Computed values

formula & space group & system & functional & remark & result \\
\hline
Be$_3$CoS$_4$ & Pmn2$_1$ & temperature: 300 & Boltzmann equation in r2SCAN & without scattering by spins & r2SCAN BTE lattice thermal conductivity at 300 K, averaged over x, y and z 36.81 W/mK; r2SCAN phonon thermal conductivity κ$_{ph}$ in the direction of poorest heat conduction at 300 K 34.5 W/mK; lattice thermal conductivity anisotropy ratio κ$_{max}$/κ$_{min}$ at 300 K (BTE, r2SCAN) 1.13 \\
TlVTeO$_6$ & Cc & temperature: 300 & HSE06 hybrid DFT & - & highest principal lattice thermal conductivity at 300 K from the Peierls–Boltzmann equation with the HSE06 hybrid functional 1.86 W/mK; κ$_L$,avg (300 K, isotopically pure, BTE, HSE06) 1.73 W/mK; relative weight of the four-phonon channel in the scattering of phonons that carry heat, from HSE06-based Boltzmann transport at 300 K 13.5 %; phonon mean free path at which the normalized cumulative κ$_L$ reaches 0.5 (BTE with HSE06, T = 300 K) 4.5 nm; lattice thermal conductivity along the a axis at 300 K from the Boltzmann transport equation with HSE06 1.50 W/mK; κ$_L$ along b at 300 K (BTE, HSE06) 1.83 W/mK \\
TiNbO$_4$ & P2$_1$2$_1$2 & double counting: following, bands: r2scan, kelvin: 600, wavelength: 5000 & r2SCAN+DMFT at 600 K with no U on the anions, paramagnetic, from the conductivity under 0.5 eV & - & effective plasma frequency ω$_p$ from the DMFT optical spectral weight below 0.5 eV 2.27 eV \\
Rb3LiAg2Si3Te9 & P213 & temperature: 300 & r2SCAN+rVV10 & - & largest principal value of the r2SCAN BTE lattice thermal conductivity tensor at 300 K 0.17 W/mK; isotope-pure κ$_{ph}$ at T = 300 K, averaged over directions (BTE, r2SCAN) 0.17 W/mK; four-phonon (4ph) share of scattering among the phonons responsible for heat transport at 300 K from the Peierls–Boltzmann equation in r2SCAN 17.4 %; cutoff MFP giving half of the total lattice thermal conductivity at 300 K by the BTE with the r2SCAN meta-GGA 7.4 nm; r2SCAN phonon thermal conductivity in the a direction at 300 K from Boltzmann transport theory 0.17 W/mK; BTE-calculated b-direction phonon thermal conductivity κ$_{ph}$ at 300 K in r2SCAN 0.17 W/mK \\
CaSiTeO$_6$ & P312 & temperature: 300 & HSE06 hybrid DFT & - & κ$_L$ along c at 300 K (HSE06, phonon BTE) 5.85 W/mK \\
Sn$_2$SbTe$_2$ & R3m & - & r2SCAN+rVV10 & - & heat of formation -0.2 eV per atom \\
Lu2Y2C3 & I213 & - & r2SCAN meta-GGA & - & B$_0$ 84 GPa \\
In$_2$Se$_5$ & C2 & - & r2SCAN+rVV10 & - & heat of formation -0.4 eV per atom \\
Ba$_2$GeO$_3$(TeO$_3$) & P2$_1$2$_1$2$_1$ & - & HSE06 hybrid DFT & - & mean atomic volume 18 Å³/atom \\
Pr$_3$HfSb$_5$ & P6$_3$/mcm & NSP calculation & r2SCAN meta-GGA & - & density ρ 7.95 g/cm^3; electronic density of states at the Fermi level N(E$_F$) 0.341 per eV per atom \\
HfW2O8 & C2/c & - & r2SCAN+U & - & calculated minimum direct band gap 3.86 eV \\
Sc10O6Se9 & C2/m & - & HSE06 hybrid DFT & - & calculated energy band gap 1.5 eV \\
LiAuGa2Te4 & I-4 & - & HSE06 hybrid DFT & - & calculated minimum direct band gap 1.50 eV \\
Ga3AlAs4 & P3m1 & (01-16) surface & r2SCAN+rVV10 & - & E$_{surf}$ 1.0 J/m^2 \\
KHf$_2$V$_3$O$_{12}$ & R$\bar{3}$c & - & r2SCAN+U & - & calculated minimum direct band gap 3.53 eV \\
Tl$_2$(HF$_2$)F & Immm & - & HSE06 with spin-orbit coupling where it matters, averaged at 300 K, over all directions & - & average hole effective mass (HSE06) 1.58 m_0 \\
LaThSc$_2$Bi$_2$Sb$_2$ & R$\bar{3}$m & - & r2SCAN meta-GGA & - & magnetic moment per atom 0.0 Bohr magnetons per atom \\
Li$_2$GeO$_3$ & C2/m & - & r2SCAN meta-GGA & - & magnetic moment per atom 0.0 Bohr magnetons per atom \\
TaO(AsO$_4$) & C2 & - & r2SCAN meta-GGA & - & density ρ 6.44 g/cm^3; energy relative to competing phases 26 meV per atom; cohesive energy 5.78 eV per atom \\
Sr$_2$RuC$_{18}$H$_{18}$Br$_4$Cl$_2$ & P$\bar{1}$ & - & HSE06 hybrid DFT & - & calculated electronic band gap E$_g$ with SOC included 2.42 eV \\
GeSbTe$_3$ & P$\bar{3}$1m & - & Boltzmann equation in r2SCAN+rVV10 & - & wave-like tunneling fraction of the lattice thermal conductivity at 300 K from the Boltzmann transport equation with r2SCAN 6.62 %; lattice thermal conductivity anisotropy ratio κ$_{max}$/κ$_{min}$ at 300 K (BTE, r2SCAN) 2.53; smallest principal value of the lattice thermal conductivity tensor at 300 K from the Boltzmann transport equation with r²SCAN 0.86 W/mK; mean ratio of phonon line width to phonon frequency at 300 K (DFT-BTE, r2SCAN) 2.29 %; r2SCAN BTE lattice thermal conductivity at 300 K, averaged over x, y and z 1.73 W/mK \\
Ni$_2$(AsO$_4$)F & Cc & - & r2SCAN+U & - & density ρ 4.99 g/cm^3; energy relative to competing phases 16 meV per atom \\
SnSb2 & Cmmm & - & r2SCAN+rVV10 & - & mean atomic volume 29 Å³/atom \\
Li$_8$Ag$_4$BiSb$_3$ & P$\bar{4}$3m & - & r2SCAN+rVV10 with the gap of HSE06, with independent particles & - & k (film, λ = 365 nm) 2.54; n (film, λ = 365 nm) 4.18 \\